Calculated properties

We ran PBE on ordered Hf0.25Ti0.75 [P4/mmm] and found that its density of states N(E) averaged over approximately EF ± 0.2 eV is 1.794 states/eV per atom.

We ran AM05 on the (010) face of AlCuNi [Cm] (4.1 Å thick) and found that its density of states N(E) averaged over approximately EF ± 0.2 eV is 0.834 states/eV per atom.

When the (100) face of rutile vanadium(IV) oxide (11.4 Å thick) is calculated with PBEsol (remark: doubtful), the density of states N(E) averaged over approximately EF ± 0.2 eV is 0.660 states/eV per atom.

When CoAg2Sn2 [P-6m2] is calculated with PBE, the density of states N(E) averaged over approximately EF ± 0.2 eV is 0.411 states/eV per atom.

We ran PW91 on the (10-10) surface of PdNi [R-3m] (5.4 Å film) and found that its density of states N(E) averaged over approximately EF ± 0.2 eV is 1.611 states/eV per atom, its spin polarisation in the vicinity of the Fermi level is -76.78 % and its maximum site-projected spin moment is 0.920 Bohr magnetons.

We ran LDA on the (100) face of ordered NiGe0.5Si0.5 [P21] (4.6 Å thick) and found that its density of states N(E) averaged over approximately EF ± 0.2 eV is 0.419 states/eV per atom.

We ran PBE+D3 on a (111) thin film of ordered Mg0.75Cd0.25 (thickness of about 8 Å, with substitution of the outermost Cd by Bi) (remark: doubtful) and found that its density of states N(E) averaged over approximately EF ± 0.2 eV is 0.337 states/eV per atom.

We ran PBE on HfZrSe4 [R-3m] and found that its density of states N(E) averaged over approximately EF ± 0.2 eV is 0.334 states/eV per atom.